Q: What does r²SCAN+rVV10 give for AmCl3·6H2O (space group P2/c, no. 13)?
A: The number of electrons in occupied 6d states per Am atom is 1.1, the Am 6d-band center vs. VBM (occupied states) is -4.42 eV, the number of electrons in occupied 5f states per Am atom is 6.2, the Am 5f-band center vs. VBM (occupied states) is -0.42 eV, the number of electrons in occupied 2p states per O atom is 4.9 and the O 2p-band center vs. VBM (occupied states) is -5.37 eV.

Q: What does r²SCAN give for Ni4CuAl5 (space group P4/mmm, no. 123)?
A: The number of electrons in occupied 3d states per Ni atom is 9.0, the band center ε_3d − E_F of occupied Ni states is -2.43 eV, the number of electrons in occupied 3d states per Cu atom is 9.7, the band center ε_3d − E_F of occupied Cu states is -4.24 eV, the number of electrons in occupied 3p states per Al atom is 2.4 and the band center ε_3p − E_F of occupied Al states is -4.61 eV.

Q: What does r²SCAN give for Ca3Ir3Ge8 (space group C2/m)?
A: The number of electrons in occupied 5d states per Ir atom is 8.2, the band center ε_5d − E_F of occupied Ir states is -2.98 eV, the number of electrons in occupied 4s states per Ge atom is 1.5, the band center ε_4s − E_F of occupied Ge states is -8.74 eV, the number of electrons in occupied 4p states per Ge atom is 2.9 and the band center ε_4p − E_F of occupied Ge states is -3.75 eV.

Q: What does r²SCAN give for LaPt5Ge2 (space group Immm, no. 71)?
A: The number of electrons in occupied 4s states per Ge atom is 1.4, the band center ε_4s − E_F of occupied Ge states is -10.00 eV, the number of electrons in occupied 4p states per Ge atom is 2.8 and the band center ε_4p − E_F of occupied Ge states is -4.87 eV.

Task: estimate the r²SCAN result for Sc6BiP2Te3 (space group C2/m).
Answer: number of electrons in occupied 3p states per P atom 4.1, band center ε_3p − E_F of occupied P states -3.56 eV, number of electrons in occupied 5s states per Te atom 1.7, band center ε_5s − E_F of occupied Te states -12.23 eV, number of electrons in occupied 5p states per Te atom 4.7 and band center ε_5p − E_F of occupied Te states -3.86 eV

Q: What does r²SCAN give for SrCaSn(PO4)2 (space group P21/m)?
A: The number of electrons in occupied 5s states per Sn atom is 1.6, the Sn 5s-band center vs. VBM (occupied states) is -3.24 eV, the number of electrons in occupied 5p states per Sn atom is 1.2, the Sn 5p-band center vs. VBM (occupied states) is -2.30 eV, the number of electrons in occupied 3p states per P atom is 1.0 and the P 3p-band center vs. VBM (occupied states) is -4.86 eV.

Q: What does r²SCAN give for ThVO4F (space group C2/m, no. 12)?
A: The number of electrons in occupied 6d states per Th atom is 1.2, the Th 6d-band center vs. VBM (occupied states) is -3.20 eV, the number of electrons in occupied 5f states per Th atom is 0.6, the Th 5f-band center vs. VBM (occupied states) is -2.14 eV, the number of electrons in occupied 3d states per V atom is 2.9 and the V 3d-band center vs. VBM (occupied states) is -2.98 eV.

Q: What does r²SCAN give for MgSi2 (space group R-3m)?
A: The number of electrons in occupied 3p states per Si atom is 3.2 and the band center ε_3p − E_F of occupied Si states is -4.04 eV.

Q: What does r²SCAN give for Ba3In2Ga4 (space group P3m1, no. 156)?
A: The number of electrons in occupied 5p states per Ba atom is 6.0, the band center ε_5p − E_F of occupied Ba states is -13.84 eV, the number of electrons in occupied 5s states per In atom is 1.1, the band center ε_5s − E_F of occupied In states is -5.73 eV, the number of electrons in occupied 5p states per In atom is 2.5 and the band center ε_5p − E_F of occupied In states is -2.04 eV.

Q: What does r²SCAN+U give for Sr2Pb2DyCu3O8 (space group P4/mmm)?
A: The number of electrons in occupied 6s states per Pb atom is 1.8, the Pb 6s-band center vs. VBM (occupied states) is -6.65 eV, the number of electrons in occupied 6p states per Pb atom is 1.2, the Pb 6p-band center vs. VBM (occupied states) is -3.28 eV, the number of electrons in occupied 5d states per Dy atom is 1.2 and the Dy 5d-band center vs. VBM (occupied states) is -3.80 eV.

Task: estimate the r²SCAN result for Nb12PdGa3 (space group Pmmm).
Answer: number of electrons in occupied 4p states per Ga atom 2.3 and band center ε_4p − E_F of occupied Ga states -2.75 eV

Task: estimate the r²SCAN result for V4Ru4Pt5 (space group I4/m, no. 87).
Answer: number of electrons in occupied 3d states per V atom 3.8, band center ε_3d − E_F of occupied V states -2.20 eV, number of electrons in occupied 4d states per Ru atom 7.3, band center ε_4d − E_F of occupied Ru states -2.87 eV, number of electrons in occupied 5d states per Pt atom 8.9 and band center ε_5d − E_F of occupied Pt states -4.27 eV

Task: estimate the r²SCAN+rVV10 result for WMoTe2Se2 (space group P-3m1, no. 164).
Answer: number of electrons in occupied 5d states per W atom 4.9, W 5d-band center vs. VBM (occupied states) -3.28 eV, number of electrons in occupied 4d states per Mo atom 5.5, Mo 4d-band center vs. VBM (occupied states) -2.26 eV, number of electrons in occupied 5s states per Te atom 1.8 and Te 5s-band center vs. VBM (occupied states) -11.29 eV

Q: What does r²SCAN give for Ni4CBi2 (space group I4/mmm, no. 139)?
A: The number of electrons in occupied 6p states per Bi atom is 3.3 and the band center ε_6p − E_F of occupied Bi states is -3.74 eV.

Q: What does r²SCAN give for U2Nb3Ge4 (space group Pnma, no. 62)?
A: The number of electrons in occupied 6d states per U atom is 2.9, the band center ε_6d − E_F of occupied U states is -2.78 eV, the number of electrons in occupied 5f states per U atom is 2.9, the band center ε_5f − E_F of occupied U states is -0.60 eV, the number of electrons in occupied 4d states per Nb atom is 4.2 and the band center ε_4d − E_F of occupied Nb states is -2.09 eV.

Q: What does r²SCAN give for Ti6Nb5Pt (space group Immm, no. 71)?
A: The number of electrons in occupied 3d states per Ti atom is 2.8, the band center ε_3d − E_F of occupied Ti states is -1.35 eV, the number of electrons in occupied 4d states per Nb atom is 4.5, the band center ε_4d − E_F of occupied Nb states is -1.56 eV, the number of electrons in occupied 5d states per Pt atom is 8.8 and the band center ε_5d − E_F of occupied Pt states is -4.26 eV.

Q: What does r²SCAN give for Y5Rh2Bi (space group I4/mcm, no. 140)?
A: The number of electrons in occupied 4d states per Y atom is 2.0, the band center ε_4d − E_F of occupied Y states is -1.96 eV, the number of electrons in occupied 4d states per Rh atom is 8.4, the band center ε_4d − E_F of occupied Rh states is -2.52 eV, the number of electrons in occupied 6s states per Bi atom is 1.6 and the band center ε_6s − E_F of occupied Bi states is -11.41 eV.

Q: What does r²SCAN give for Nb6CrGa2 (space group P-62m, no. 189)?
A: The number of electrons in occupied 4p states per Ga atom is 2.3 and the band center ε_4p − E_F of occupied Ga states is -2.52 eV.

Task: estimate the r²SCAN result for Rb2KTl3F6 (space group C2/m, no. 12).
Answer: number of electrons in occupied 6p states per Tl atom 0.5, Tl 6p-band center vs. VBM (occupied states) -2.60 eV, number of electrons in occupied 2p states per F atom 5.7 and F 2p-band center vs. VBM (occupied states) -2.00 eV

Task: estimate the r²SCAN result for SrLaAuGe (space group F-43m).
Answer: number of electrons in occupied 4s states per Ge atom 1.6, band center ε_4s − E_F of occupied Ge states -7.99 eV, number of electrons in occupied 4p states per Ge atom 3.4 and band center ε_4p − E_F of occupied Ge states -1.48 eV

Task: estimate the r²SCAN result for Sc6PTe5 (space group C2/m, no. 12).
Answer: number of electrons in occupied 3d states per Sc atom 1.9, band center ε_3d − E_F of occupied Sc states -2.53 eV, number of electrons in occupied 3p states per P atom 4.0, band center ε_3p − E_F of occupied P states -3.78 eV, number of electrons in occupied 5s states per Te atom 1.7 and band center ε_5s − E_F of occupied Te states -12.38 eV

Task: estimate the r²SCAN result for LaNiZn (space group P-62m, no. 189).
Answer: number of electrons in occupied 3d states per Zn atom 10 and band center ε_3d − E_F of occupied Zn states -7.20 eV

Task: estimate the r²SCAN result for PdCuAu2 (space group P4/mmm).
Answer: number of electrons in occupied 4d states per Pd atom 9.5, band center ε_4d − E_F of occupied Pd states -2.30 eV, number of electrons in occupied 3d states per Cu atom 9.8, band center ε_3d − E_F of occupied Cu states -2.12 eV, number of electrons in occupied 5d states per Au atom 9.7 and band center ε_5d − E_F of occupied Au states -4.36 eV

Task: estimate the r²SCAN result for TlNpO4 (space group C2/c, no. 15).
Answer: number of electrons in occupied 6s states per Tl atom 1.8, Tl 6s-band center vs. VBM (occupied states) -2.33 eV, number of electrons in occupied 6p states per Tl atom 0.5, Tl 6p-band center vs. VBM (occupied states) -2.78 eV, number of electrons in occupied 6d states per Np atom 1.7 and Np 6d-band center vs. VBM (occupied states) -3.40 eV

Task: estimate the r²SCAN result for Nd2Co2SiC (space group Immm, no. 71).
Answer: number of electrons in occupied 2p states per C atom 3.3 and band center ε_2p − E_F of occupied C states -3.71 eV

Q: What does r²SCAN give for AgIn12Sn6 (space group R-3, no. 148)?
A: The number of electrons in occupied 4d states per Ag atom is 9.8, the band center ε_4d − E_F of occupied Ag states is -4.96 eV, the number of electrons in occupied 5s states per In atom is 1.4, the band center ε_5s − E_F of occupied In states is -4.52 eV, the number of electrons in occupied 5p states per In atom is 1.7 and the band center ε_5p − E_F of occupied In states is -3.80 eV.

Q: What does r²SCAN+U give for Ba2Sr6MnTi7O22 (space group Cmm2)?
A: The number of electrons in occupied 5p states per Ba atom is 5.9, the Ba 5p-band center vs. VBM (occupied states) is -12.11 eV, the number of electrons in occupied 3d states per Mn atom is 5.2, the Mn 3d-band center vs. VBM (occupied states) is -3.33 eV, the number of electrons in occupied 3d states per Ti atom is 2.0 and the Ti 3d-band center vs. VBM (occupied states) is -4.82 eV.

Q: What does r²SCAN give for Sc3Mn2Ga9 (space group Immm, no. 71)?
A: The number of electrons in occupied 4p states per Ga atom is 2.4 and the band center ε_4p − E_F of occupied Ga states is -3.88 eV.

Q: What does r²SCAN give for NaRuO3 (space group R-3, no. 148)?
A: The number of electrons in occupied 4d states per Ru atom is 5.6, the Ru 4d-band center vs. VBM (occupied states) is -4.30 eV, the number of electrons in occupied 2p states per O atom is 4.9 and the O 2p-band center vs. VBM (occupied states) is -3.48 eV.

Q: What does r²SCAN+U give for Fe3OF7 (space group Cc, no. 9)?
A: The number of electrons in occupied 3d states per Fe atom is 5.6, the Fe 3d-band center vs. VBM (occupied states) is -5.70 eV, the number of electrons in occupied 2p states per O atom is 5.1, the O 2p-band center vs. VBM (occupied states) is -1.73 eV, the number of electrons in occupied 2p states per F atom is 5.7 and the F 2p-band center vs. VBM (occupied states) is -3.15 eV.

Q: What does r²SCAN give for Nb5Ru10AlB4 (space group P4/m, no. 83)?
A: The number of electrons in occupied 4d states per Nb atom is 3.9, the band center ε_4d − E_F of occupied Nb states is -2.93 eV, the number of electrons in occupied 4d states per Ru atom is 7.2, the band center ε_4d − E_F of occupied Ru states is -3.04 eV, the number of electrons in occupied 3p states per Al atom is 2.2 and the band center ε_3p − E_F of occupied Al states is -3.43 eV.

Task: estimate the r²SCAN result for Ba2Zr6O13 (space group C2/m, no. 12).
Answer: number of electrons in occupied 5p states per Ba atom 5.9, band center ε_5p − E_F of occupied Ba states -14.99 eV, number of electrons in occupied 4d states per Zr atom 2.0, band center ε_4d − E_F of occupied Zr states -6.52 eV, number of electrons in occupied 2p states per O atom 5.0 and band center ε_2p − E_F of occupied O states -6.21 eV